Calculated properties

Calculations on orthorhombic ordered Mo₀.₅W₀.₅Pt₂ (Pmmm) (1/1 SL) with PET-MAD-S 1.6 (machine-learned potential) yield a bulk modulus of 259 GPa.
With MACE-MPA-0 (machine-learned potential), we obtain for tetragonal LaRuGe (P4/nmm) a bulk modulus of 60 GPa.
Calculations on wurtzite GaN (P63mc) with HSE06 yield a bulk modulus of 195 GPa. As measured, it has a bulk modulus of 187 GPa (wurtzite, high-pressure X-ray diffraction).
Calculations on hexagonal Zr₂PdAuGa₂ (P6̄m2) (1/1 SL) with r2SCAN yield a bulk modulus of 136 GPa.
Calculations on SrCaNb2O6 (P4/mmm) (1 + 1 superlattice) with MACE-MPA-0 (machine-learned potential) yield a bulk modulus of 181 GPa.
Calculations on orthorhombic ordered MoAs₀.₅P₀.₅ (Pmm2) (1/1 SL) with MACE-MPA-0 (machine-learned potential) yield a bulk modulus of 213 GPa.
With r2SCAN, we obtain for wurtzite CdTe (P63mc) a bulk modulus of 40 GPa. When CdTe (zincblende, F-43m) is measured, the bulk modulus is 42.4 GPa.
Calculations on cubic NbIrSi (F4̄3m) with LDA yield a bulk modulus of 226 GPa.
With PET-OMat-S (machine-learned potential), we obtain for orthorhombic Ru₂CuAl₃ (Cmmm) a bulk modulus of 169 GPa.
Calculations on CsKBa2Sb2 (P-6m2) (2 + 2 superlattice) with HSEsol yield a bulk modulus of 25 GPa.
With PET-OMAD-S (machine-learned potential), we obtain for orthorhombic Nb₄PdIn (Cmmm) a bulk modulus of 154 GPa.
Calculations on orthorhombic V₂Ni₃Pd₃ (Pmmm) (1/1 SL) with PET-OMat-S (machine-learned potential) yield a bulk modulus of 191 GPa.